In experiments on unstrained BeSe (adamantine, F-43m), the band gap is 4.3 eV (300 K).
Q: What does AM05 give for zinc-blende beryllium selenide (+4.5% shear deformation between [110] and [001])?
A: The calculated E<sub>gap</sub> is 2.3 eV.

Q: What does GGA-PBEsol give for a sheet of WMoSeS2Te (-0.8% uniaxial strain along a shortest lattice vector) (remark: doubtful)?
A: The electron affinity (EA) is 4.5 eV.

Q: What does SevenNet-l3i5 (machine-learned potential) give for Ta<sub>2</sub>Nb<sub>4</sub>Se<sub>15</sub> in #8?
A: The formation enthalpy is -0.5 eV per atom.

Q: What does GGA-PBEsol give for HgZnSeTe in #160?
A: The bulk modulus B<sub>0</sub> is 51 GPa.